Calculated properties

Compound & System & Method & Remark & Initial-state O 1s core-level shift (CLS) from the mean O binding energy in the defect-free film [eV] & Initial-state oxygen 1s core-electron binding energy minus that of the same atom without the defect [eV] \\
\hline
amorphous InGaZnO₄ generated with a cooling rate of 270 K/ps & O atom (bonded to 2 In and 1 Zn; to 2 In and 2 Zn without the defect; 2.90 Å from the defect) at an O vacancy (charge +2; the missing O was bonded to 1 In, 1 Ga and 1 Zn; nearest metals Zn at 1.7 Å, In at 2.1 Å, Ga at 2.9 Å, Zn at 3.2 Å and Zn at 3.5 Å) & DFT (r2SCAN) & not checked against measurements; a learned potential made the glass; includes a lasting rearrangement of the glass; without the cell's charged background, about 0.2 eV higher per unit of positive charge; with the core hole its sign may differ & 0.20 & 0.79 \\